{"formula": "Bi2WO4(TeO3)2", "sg": "C2/c, no. 15", "case": "W vacancy", "xc": "r2SCAN+rVV10 with HSE06 band edges", "number of unpaired electrons in the +3 charge state": 1, "number of unpaired electrons in the +2 charge state": 0.00, "number of unpaired electrons in the +1 charge state": 1, "number of unpaired electrons in the -2 charge state": 0.00, "number of unpaired electrons in the -6 charge state": 0.00}
{"formula": "rhombohedral Al4C3", "sg": "R-3m, no. 166", "case": "C vacancy, Wyckoff site 6c, atomic coordinates 0, 0, 0.22", "xc": "r2SCAN with HSE06 band edges", "remark": "further charges may be stable", "number of unpaired electrons in the +2 charge state": 0.00, "number of unpaired electrons in the +1 charge state": 1, "number of unpaired electrons in the 0 charge state": 0.00}
{"formula": "InGa2Te3", "sg": "C2/m, no. 12", "case": "Te vacancy, 4i site at (0.47, 0, 0.68)", "xc": "r2SCAN+rVV10 with HSE06 band edges", "number of unpaired electrons in the 0 charge state": 0.00, "number of unpaired electrons in the -1 charge state": 1, "number of unpaired electrons in the -2 charge state": 0.00}
{"formula": "orthorhombic-I HfO2", "case": "F substitutional on O, Wyckoff site 8c, atomic coordinates 0.13, 0.71, 0.37", "xc": "r2SCAN with HSE06 band edges", "number of unpaired electrons in the +1 charge state": 0.00, "number of unpaired electrons in the 0 charge state": 1, "number of unpaired electrons in the -1 charge state": 0.00}
{"formula": "Ba3HfF10", "sg": "Cmcm, no. 63", "case": "Nb substitutional on Hf", "xc": "r2SCAN with HSE06 band edges", "number of unpaired electrons in the +1 charge state": 0.00, "number of unpaired electrons in the 0 charge state": 1, "number of unpaired electrons in the -1 charge state": 2}
{"formula": "TmAcWO6", "sg": "P312, no. 149", "case": "Mg substitutional on Ac", "xc": "r2SCAN with HSE06 band edges", "number of unpaired electrons in the +2 charge state": 1, "number of unpaired electrons in the +1 charge state": 0.00, "number of unpaired electrons in the 0 charge state": 1, "number of unpaired electrons in the -1 charge state": 0.00}
{"formula": "kyanite (Al2SiO5)", "case": "O vacancy, 2i site at (0.44, 0.72, 0.94)", "xc": "r2SCAN with HSE06 band edges", "remark": "further charges may be stable", "number of unpaired electrons in the +2 charge state": 0.00, "number of unpaired electrons in the +1 charge state": 1, "number of unpaired electrons in the 0 charge state": 0.00}
{"formula": "Rb2In2(Te4O10)(TeO3)2", "sg": "P-1, no. 2", "case": "N substitutional on O, 2i site at (0.23, 0.57, 0.73)", "xc": "r2SCAN with HSE06 band edges", "number of unpaired electrons in the +3 charge state": 2, "number of unpaired electrons in the +2 charge state": 1, "number of unpaired electrons in the +1 charge state": 0.00, "number of unpaired electrons in the 0 charge state": 1, "number of unpaired electrons in the -1 charge state": 0.00}
{"formula": "CuMg2AlSe4", "sg": "I-42m", "case": "N on Se's site", "xc": "r2SCAN with HSE06 band edges", "remark": "further charges may be stable", "number of unpaired electrons in the 0 charge state": 1, "number of unpaired electrons in the -1 charge state": 0.00}
{"formula": "pyrope (Mg3Al2Si3O12)", "case": "Si vacancy", "xc": "r2SCAN with HSE06 band edges", "remark": "further charges may be stable", "number of unpaired electrons in the +2 charge state": 0.00, "number of unpaired electrons in the +1 charge state": 1, "number of unpaired electrons in the 0 charge state": 0.00, "number of unpaired electrons in the -2 charge state": 2, "number of unpaired electrons in the -3 charge state": 1, "number of unpaired electrons in the -4 charge state": 0.00}
{"formula": "Na2PbI4", "sg": "Cmmm", "case": "Tl on Pb's site", "xc": "r2SCAN+rVV10 with HSE06 band edges", "number of unpaired electrons in the +1 charge state": 0.00, "number of unpaired electrons in the 0 charge state": 1, "number of unpaired electrons in the -1 charge state": 0.00}
{"formula": "Ruddlesden-Popper Sr2TiO4", "case": "Al substitutional on Ti", "xc": "r2SCAN with HSE06 band edges", "remark": "further charges may be stable", "number of unpaired electrons in the 0 charge state": 1, "number of unpaired electrons in the -1 charge state": 0.00}